r2SCAN+rVV10 run on polar o-phase (Pca21) ZrO₂ (001) film with 6 layers of metal ions and vacuum on both sides, polarization along c, 1 F⁻ adsorbed on the positive surface and 1 H⁺ on the negative surface per 27 Å² cell (remark: not checked against measurements; sensitive to the arrangement of H; the k-mesh can miss a band edge) finished: ionisation energy of the positively polarised face = 6.21 eV, ionisation energy I of the surface with negative bound charge = 6.44 eV, electron affinity (EA) on the face with positive polarisation charge = 2.70 eV, electron affinity of the negative polar surface = 2.92 eV, computed VBM–CBM gap (counting any surface states) = 3.5 eV